DFT results

According to rev-vdW-DF2//r2SCAN+rVV10, the reaction Mn(CNCH3)* + CNCH3(g) → Mn(CNCH3)2* at a top Mn atom (originally bonded to 5 Cl) on MnCl₂ (10-14) surface (in-plane supercell area: 1.58 nm2) (remark: not checked against measurements; a state may be metastable) has an energy of reaction for ligand uptake of -0.59 eV.
At the PBEsol at r2SCAN's lattice level, Si on Al's site next to a vacancy of Al in zinc-blende AlAs (space group F-43m) (charge 0, Cs symmetry, atom: the defect's Si, with 4 As as neighbours) (remark: the ground state's spin is unsure) shows a largest wavenumber from the one-atom partial Hessian (rest of the 64-site supercell frozen, one k-point) of 348 1/cm.
At the r2SCAN on HSE06 geometries level, Cu on Hf's site in HfSiO4 (space group I41/amd) (charge -2, spin 1/2, about C2v symmetry, nucleus: O with 1 Si at 1.63 Å and 2 Hf at 2.10 to 2.31 Å, 4.52 Å from the atom with the most spin, mean of 2 alike) (remark: in a test radical the isotropic part was over 25% off the all-electron value) shows a ¹⁷O isotropic hyperfine coupling constant of -2.49 MHz and an axial component of the ¹⁷O hyperfine tensor, (A∥ − A_iso)/2 of -0.97 MHz.
At the harmonic transition-state theory on r2SCAN+rVV10//rev-vdW-DF2 level, NiCl₂* → NiCl* + Cl* on Al/Ni-terminated NiAl(110) with 5.3 preadsorbed C₂H₅ per nm² (periodic surface cell of 0.94 square nanometres) (remark: the same calculation in rev-vdW-DF2 missed its lab check on clean surfaces' barriers; the layer rearranges into a lower form than its reference; the layer has a lower arrangement that the search missed; the saddle has no imaginary mode on a rigid slab; counts from the reactant's rearranged layer; the top may be too high, as its layer is in a higher form than the reactant's) shows a log10 kf(200 °C) in s⁻¹ of 7.2, a log10 kf(300 °C) in s⁻¹ of 8.1 and a log10 kf(400 °C) in s⁻¹ of 8.8.
According to DD-PBE0 on HSE06 geometries, Sn on In's site next to interstitial O in bixbyite In2O3 (space group Ia-3) (charge 0, spin 1/2, on the In site with 6 O at a mean 2.19 Å, about C1 symmetry, nucleus: In with 6 O at 2.11 to 2.22 Å, 2.11 Å from the atom with the most spin) (remark: this charge is never the stable one; the isotropic part lacks core polarization) has an isotropic hyperfine coupling constant a_iso for ¹¹⁵In of -73.5 MHz and a ¹¹⁵In dipolar hyperfine coupling T (A∥ = A_iso + 2T) of -2.14 MHz.
According to r2SCAN+rVV10, a 2-atom Pd nanocluster on the Si(100)-(2×1) surface whose dimer atoms are each terminated by one H (lowest-energy structure found, surface reactions included) (remark: this method missed its lab check; an atom lies within the surface; it reacts with the surface, and a lower structure may well be missing; this method wrongly makes the bulk metal magnetic) has an energy per atom above the bulk-metal reference of 0.43 eV.
According to optB88-vdW//rev-vdW-DF2, the reaction SiH2Cl2* → SiH2Cl* + Cl* on Si-terminated MnP-type RhSi(011) (axes b < a < c) precovered with 8.8 Cl per nm² (periodic surface cell of 1.58 square nanometres) (remark: not checked against measurements; the layer rearranges into a higher form than its reference, and a lower one may exist; an adsorbed state may be short-lived) has a reaction energy relative to isolated adsorbed species, without coadsorbate interactions of 0.23 eV.
According to harmonic transition-state theory on r2SCAN+rVV10//rev-vdW-DF2, the loss of one H atom from adsorbed N₂H₄ to the Ru(10-15) surface, leaving NH₂NH* and H*, at an oxygen precoverage of 8.9 atoms per nm² (periodic surface cell of 1.35 square nanometres) (remark: the same calculation in rev-vdW-DF2 missed its lab check on clean surfaces' barriers; the layer rearranges into a higher form than its reference, and a lower one may exist; the search may have missed a lower arrangement of the layer; any barrier to entering the layer is left out) has a log10 of the reactive uptake coefficient at 300 °C, excluding site blocking by the layer of 0.0.
At the r2SCAN on HSE06 geometries level, the Ca_{Al} defect in alpha-aluminum oxide (space group R-3c, no. 167) (charge +1, spin 1, about C1 symmetry, nucleus: O with 4 Al at 1.87 to 2.16 Å and 1 O at 2.14 Å, with the most spin, mean of 2 alike) (remark: in a test radical the isotropic part was over 25% off the all-electron value) shows a ¹⁷O isotropic hyperfine coupling constant of -37.6 MHz and an axial component of the ¹⁷O hyperfine tensor, (A∥ − A_iso)/2 of -34.7 MHz.
At the r2SCAN ΔSCF on r2SCAN+rVV10 geometries level, a C atom (in CH4Si; bonded to 3 H and Si) of the adsorbed product of the step O-H* + O-SiH2Me* → (O)2SiHMe* + H2 (earlier: SiH3Me binds at O-H and loses H as H2) on amorphous SiO₂ surface with OH at an areal density of 4.1 nm⁻² (at a coverage of 0.69/nm²) (remark: its lab check passed, but had no case like this; one small patch, and a learned potential made the glass; the surface is metastable, as it has a lower form; the product may have lower forms) shows a C 1s BE (vs. E_vac of the adsorbate-free surface, one-point calibration to experiment) of 290.33 eV.
At the rev-vdW-DF2 level, CH3OH adsorbed on Ir(111) precovered with 1.9 acac per nm² (1.61 nm² cell, acac: acetylacetonate) shows a shortest interfacial O–Ir bond, adsorbate O to surface Ir of 2.25 Å, a d(C–H) in the adsorbate of 1.10 Å, a d(C–O) in the adsorbate of 1.44 Å and a d(O–H) in the adsorbate of 1.02 Å.
According to DD-RSH-CAM, a substitutional vanadium impurity at the Zn site in ordered ZnSe₀.₂₅S₀.₇₅ (space group P-43m, no. 215) (alloy with ordered site occupancies) (remark: this method missed its lab check on levels) has a ZPL of the conduction-band-to-defect transition (initial charge state +1) of 1.88 eV, a lattice relaxation energy for electron capture by the +1 charge state of 0.51 eV, a mean phonon energy Eph for capture of an electron by the +1 charge state of 36 meV, a lower-bound Huang-Rhys factor for capture of an electron by the defect with charge +1 of 14.1, a classical barrier for electron capture by multiphonon emission at a center of charge +1 of 0.93 eV and an emission maximum assuming radiative electron capture by a center of charge +1 of 1.37 eV.
According to r2SCAN+rVV10, initially bare W(100), after adsorbing 7.5 F per nm² (0.80 nm² cell) (remark: r2SCAN+rVV10's magnetism here may be an artefact; this method missed its lab check on level shifts) has a WF of 6.10 eV and a change in surface work function compared with the surface before modification of 1.67 eV.
According to ωB97M-V/SMD//B3LYP-D4, the first intermediate of Si-O bond rupture by H2O in Si(OH)₃-OSi(OH)₂F (cluster representation of SiO₂) in aqueous solution (3 further explicit waters, in pure water, associative path; at this point: adduct) has a Wiberg bond order (WBO) of the silicon–oxygen bond to the leaving group of 0.66, an intrinsic atomic orbital partial charge on the central silicon atom of 1.90 e and a q_IAO(leaving O) of -1.02 e.
At the RPBE//rev-vdW-DF2 level, the decomposition of HfNF₂* into HfF₂* and N* over Hf/N-terminated HfN(100) (remark: the saddle has no imaginary mode on a rigid slab; a much lower path may exist) shows an energy barrier for the surface reaction from the adsorbed initial state of 2.68 eV.
According to r2SCAN-D4/SMD//B3LYP-D4, Hf–O bond cleavage in HfF₃-OHf(OH)₃ (a cluster model of HfO₂) by H₃PO₄ in aqueous solution (1 M etchant, 3 more waters treated explicitly, bond from the metal to the incoming group forms first) (remark: this method missed its lab check; the metal has fewer neighbors than in many solids, so may react far more easily than its film; the metal may hold too few waters; ωB97M-V's barriers on metals are below measured ones; forms with a further bridge, which can be much lower, were left out) has a Gibbs free energy of activation ΔG‡ at 25 °C for the greatest climb from the reactants or any previously reached minimum of 44.9 kJ/mol and a common logarithm of the transition-state theory (TST) rate per bond per second in 1 molar etchant at 25 °C of 4.9.